(11-20)-oriented rhombohedral NbLa2MgO6 surface (R-3), 8.6 Å thick layer / DFT-r2SCAN / WF: 3.32 eV
monoclinic MoVPtSe6 (Cm), two-dimensional structure, 2 layers thick / rMS-RPBEl / electronic density of states near the Fermi level (within about 0.2 eV): 0.407 states/eV per atom
monoclinic CuAuTeSe3 (P21/m), Nb-for-Te substitution, substituted fraction x = 1/4 / DFT-HSE06 / calculated E_gap (HOMO-LUMO): 0.000 eV
(100)-oriented tetragonal NbTa2 surface (I4/mmm), 11.5 Å thick layer / vdW-DF-cx / calculated band gap: 0.00 eV
trigonal TiZr3Sb2As2 (P3m1), neutral Ti antisite on the As site (next to 3 Ti and 3 Zr), 32-site supercell / v2-sregTM / electronic density of states near the Fermi level (within about 0.4 eV): 0.569 states/eV per atom
CoBa2N2, thin (001)-oriented layer, ca. 13 Å thick, in the ordered crystal's own setting / DFT-PBEsol / total magnetic moment per atom: 0.20 Bohr magnetons per atom
BaSrTl2I6 (R3), neutral I vacancy (site 1 of 2), 30-atom cell / DFT-r2SCAN / net spin magnetisation per cell: 1 Bohr magnetons / maximum spin magnetic moment on a single atom: 0.178 Bohr magnetons
monoclinic TiHfSr2O6 (C2/m), Zr-for-Ti substitution, substituted fraction x = 1/4 / DFT-r2SCAN / substitution energy E_sub: -0.51 eV
BeLa3AlS7 (P63), P substituting for S (site 1 of 3), 1 in 28 / DD-RSH-CAM / calculated largest eigenvalue gap in the neighborhood of the Fermi level: 1.678 eV / calculated E_gap (HOMO-LUMO): 1.122 eV / net spin magnetisation per cell: 1 Bohr magnetons / maximum spin magnetic moment on a single atom: 0.318 Bohr magnetons
monoclinic AlGaNSb (Cc), neutral Sb vacancy defect, 40-site supercell / DFT-HSE06 / calculated largest eigenvalue gap in the neighborhood of the Fermi level: 0.526 eV / calculated E_gap (HOMO-LUMO): 0.526 eV / net spin magnetisation per cell: 1 Bohr magnetons / maximum spin magnetic moment on a single atom: 0.099 Bohr magnetons
trigonal InCuCa (P31m) / DFT-r2SCAN / lattice constant a: 7.413 angstrom / unit cell dimension c: 4.160 angstrom
monoclinic BiSbSSeTe (Pm) / PET-OMat-S+D3(BJ) (machine-learned potential) / formation energy: -0.31 eV atom⁻¹
monoclinic CuNi3 (C2/m), neutral Ni vacancy defect (next to 4 Cu and 8 Ni), Cu-rich limit, 36-atom supercell / PET-OMat-S (machine-learned potential) / E_form: 1.40 eV
monoclinic CdPbI4 (C2/m), two-dimensional structure, 1-layer slab / SCAN+rVV10 / IP: 6.44 eV
orthorhombic Rh4Ir5 (Immm) / OFR2 / electronic density of states near the Fermi level (within about 0.2 eV): 1.066 states/eV per atom
BaHCl (P4/nmm) / DFT-HSE06 / calculated band gap: 4.53 eV